First-principles data

- Sc2HfTaOs4 (space group R-3m): DFT-r2SCAN energy of formation -0.63 eV per atom
- Laves phase Ir$_{3}$Mg$_{2}$Si: DFT-r2SCAN density 11.78 g/cm³, energy above competing phases 48 meV/atom, cohesive energy 5.47 eV/atom, states at Fermi level 0.61 per eV per atom
- Gd$_{7}$Rh$_{17}$ (space group No. 215), (211) surface: DFT-r2SCAN surface energy 1.86 J/m²
- Te$_{3}$TlW$_{3}$ (space group No. 176), (10-10) surface: r²SCAN+rVV10 surface energy 0.28 J/m²
- Fe3Al3Si2 (space group P-1), (10-1) surface: DFT-r2SCAN surface energy 1.76 J/m²
- Ag$_{2}$F$_{5}$H$_{3}$I$_{4}$Rb$_{4}$ (space group No. 1), (02-3) surface: r²SCAN+rVV10 surface energy 0.24 J/m²
- Pb5Hf4ZrO15 (space group R3m): DFT-r2SCAN bulk modulus 140 GPa
- Ca$_{3}$Co$_{8}$GaGe$_{7}$KSr (space group No. 107): r²SCAN+rVV10 bulk modulus 41 GPa